formula  case  theory  remark  isotropic HFCC of ⁸⁹Y [MHz]  axial component b of the ⁸⁹Y hyperfine tensor (where A∥ = a + 2b) [MHz]
cubic Y₂O₃  Ti on the Y site (TiY), charge +2, spin 1/2, on the Y site with 6 O at a mean 2.28 Å, about C1 symmetry, nucleus: Y with 6 O at 2.21 to 2.39 Å, 2.32 Å from the atom with the most spin  PBEsol on HSE06 geometries  the isotropic part lacks core polarization  4.87  -0.15